Simulation summary

At the PET-OMAD-S+D3(BJ) (machine-learned potential) level, the neutral point defect V_Te (site 6 of 6) in BiSb3Te6 (Cm) (pure-element reservoirs, 30-atom supercell) shows a formation energy of 1.79 eV. At the PBEsol level, a neutral N vacancy (site 1 of 2) in orthorhombic MgGeN2 (Pna21) (32-atom cell, from the pure elements) (remark: doubtful: it includes the strain energy of another functional's geometry) shows a formation energy of 3.48 eV. According to SevenNet-l3i5 (machine-learned potential), the neutral point defect P_As in In2Al2P3As (Pm) (pure-element reservoirs, 32-atom supercell) has a formation energy of -0.18 eV. At the r2SCAN level, the neutral point defect N_i in HfZr3CN3 (Amm2) (pure-element reservoirs, 32-atom supercell) shows a formation energy of 2.61 eV. According to PBEsol, the neutral point defect S_i in Zn3S2Se (I-4m2) (-1.5% biaxial (001) strain, 30-atom supercell, elemental reference states) has a formation energy of 2.14 eV. According to r2SCAN+rVV10, the neutral point defect V_Se in KFeSe2 (C2) (pure-element reservoirs, 32-atom supercell) (remark: doubtful: it includes the strain energy of another functional's geometry) has a formation energy of 2.11 eV. At the PBEsol level, the neutral point defect V_Cl in LiCl (Immm) ((110) biaxial strain ε = +1.6%, 32-atom cell, Cl-rich limit) shows a formation energy of 4.63 eV. At the PBE level, the neutral point defect P_As (site 1 of 2) in In3PAs2 (P3m1) (pure-element reservoirs, 24-atom supercell) (remark: doubtful) shows a formation energy of 0.01 eV. At the PW91 level, the neutral point defect Sr_i in SrZn13 (Fm-3c) (zinc-rich, 28 atoms/cell) (remark: doubtful: it includes the strain energy of another functional's geometry) shows a formation energy of 7.67 eV. At the rev-vdW-DF2 level, the neutral point defect V_Se (site 4 of 4) in TaNbW2Se8 (Pmm2) (pure-element reservoirs, 24-atom supercell) shows a formation energy of 3.45 eV. According to rSCAN, the neutral point defect C_i in ZrN (P6_3/mmc) (nitrogen-rich, 36 atoms/cell) (remark: doubtful: it includes the strain energy of another functional's geometry) has a formation energy of 4.38 eV. At the PBE+D3 level, the neutral point defect V_Se in MgCd2S2Se (Cm) (-2.4% biaxial epitaxial strain on (11-20) (ordered-phase indexing), 24-atom simulation cell, elemental phases as reference) (remark: doubtful: it includes the strain energy of another functional's geometry) shows a formation energy of 2.41 eV.